We ran r2SCAN+rVV10 on the reaction O-H* + BCl3 → O-BCl2* + HCl on amorphous HfO₂ with 6.7 OH per 100 Å² of surface (cell footprint 1.19 nm²) (remark: not checked against measurements; one patch of a glass that a learned potential made) and found that its reaction energy (from the separated reactants to the separated products) is -1.03 eV.

We ran r2SCAN with semicore states on an O atom (bonded to 2 In and 1 Ga at 1.83 to 2.11 Å) in amorphous InGaZnO4 of low density (5.53 g/cm³) (defect-free, quenched sample 7) (remark: such values missed their lab check; a learned potential made the glass) and found that its quadrupole coupling C_Q of ¹⁷O is 4.63 MHz.